Simulation summary

| crystal | space group | system | theory | remark | result |
|---|---|---|---|---|---|
| triclinic H$_{4}$MnPO$_{5}$F | P$\bar{1}$ | neutral vacant hydrogen site (site 2 of 4), calculated in a cell of 24 atoms | r²SCAN+rVV10 | - | net μ$_{spin}$ per cell 9 Bohr magnetons; maximum local spin moment 4.393 Bohr magnetons |
| InGa5S6 | P3m1 | Zn substituting for In, 1 in 4 | r²SCAN+D3(BJ)-ATM | doubtful | net μ$_{spin}$ per cell 0.999 Bohr magnetons |